DFT-r2SCAN gives monoclinic Sc$_{4}$In$_{5}$Al$_{2}$ (#10) an E$_{form}$ of -0.48 eV/atom.
r²SCAN+U predicts that Na2CaCoF6 (P21/c) has an E$_{form}$ of -3.15 eV/atom.
DFT-r2SCAN predicts that trigonal Pd$_{7}$Pt$_{2}$ (#162) has an E$_{form}$ of -0.02 eV/atom.
r²SCAN+rVV10 gives monoclinic Rb$_{3}$CeHo$_{2}$S$_{6}$ (#12) an E$_{form}$ of -2.16 eV/atom.
r²SCAN+U gives cubic Cs$_{4}$In$_{3}$PuBr$_{12}$ (#229) an E$_{form}$ of -1.58 eV/atom.
r²SCAN+rVV10 predicts that orthorhombic C$_{5}$H$_{9}$N$_{2}$O$_{8}$Yb (#20) has an E$_{form}$ of -1.04 eV/atom.
r²SCAN+rVV10 gives cubic Ba$_{4}$TiP$_{4}$ (#218) an E$_{form}$ of -1.32 eV/atom.
r²SCAN+rVV10 gives Na2LiHoCl6 (R3) an E$_{form}$ of -2.36 eV/atom.
DFT-r2SCAN gives monoclinic K$_{4}$SiO$_{4}$ (#14) an E$_{form}$ of -2.21 eV/atom.
DFT-r2SCAN gives tetragonal NiIrPt$_{6}$ (#139) an E$_{form}$ of -0.02 eV/atom.
r²SCAN+rVV10 gives KCrP2Se5S2 (C2) an E$_{form}$ of -0.57 eV/atom.
r²SCAN+rVV10 gives orthorhombic RbLaHgTe$_{3}$ (#63) an E$_{form}$ of -1.23 eV/atom.
DFT-r2SCAN predicts that CrCoAl12 (Amm2) has an E$_{form}$ of -0.12 eV/atom.
DFT-r2SCAN gives Sr3Ac2UN6 (C2/m) an E$_{form}$ of -1.29 eV/atom.
r²SCAN+U predicts that MgMn4Ta4Nb4O24 (P1) has an E$_{form}$ of -2.85 eV/atom.
DFT-r2SCAN gives D03 Fe$_{3}$Ga an E$_{form}$ of -0.06 eV/atom.
r²SCAN+U gives orthorhombic VW$_{4}$O$_{12}$ (#69) an E$_{form}$ of -2.12 eV/atom.
r²SCAN+rVV10 gives W2TeSe3 (P-6m2) an E$_{form}$ of -0.46 eV/atom.
r²SCAN+rVV10 predicts that monoclinic C$_{18}$H$_{15}$Br$_{2}$NO$_{2}$ (#7) has an E$_{form}$ of -0.10 eV/atom.
DFT-r2SCAN gives hexagonal ScCo$_{6}$Sn$_{6}$ (#191) an E$_{form}$ of -0.02 eV/atom.
DFT-r2SCAN gives orthorhombic Mn$_{2}$Pd$_{7}$Cu$_{2}$ (#44) an E$_{form}$ of -0.21 eV/atom.
DFT-r2SCAN gives tetragonal ordered LaPt$_{2}$As$_{0.5}$P$_{1.5}$ (#115) an E$_{form}$ of -1.09 eV/atom.
r²SCAN+U gives monoclinic CuMgMn$_{3}$O$_{8}$ (#12) an E$_{form}$ of -1.85 eV/atom.
r²SCAN+rVV10 predicts that triclinic Tl$_{3}$OsBr$_{7}$ (#1) has an E$_{form}$ of -0.61 eV/atom.
DFT-r2SCAN gives MnCo10B3 (Fm-3m) an E$_{form}$ of -0.08 eV/atom.
r²SCAN+U predicts that MnPO4 (C2/c) has an E$_{form}$ of -2.30 eV/atom.
DFT-r2SCAN gives monoclinic La$_{2}$AuGe (#11) an E$_{form}$ of -0.90 eV/atom.
r²SCAN+U gives Bi2MgFeO6 (R3) an E$_{form}$ of -1.68 eV/atom.
DFT-r2SCAN predicts that monoclinic Sc$_{4}$Ni$_{2}$AlGe$_{4}$ (#12) has an E$_{form}$ of -0.82 eV/atom.
r²SCAN+rVV10 gives MgIn2Se4 (P-42m) an E$_{form}$ of -0.91 eV/atom.
DFT-r2SCAN gives HfRh6Ga (P4/mmm) an E$_{form}$ of -0.54 eV/atom.
DFT-r2SCAN gives monoclinic K$_{2}$Al(CO$_{3}$)(PO$_{4}$) (#11) an E$_{form}$ of -2.37 eV/atom.